With HSE06, we obtain for In3La4 (R-3, no. 148) an atomic volume of 31.6 Å^3/atom.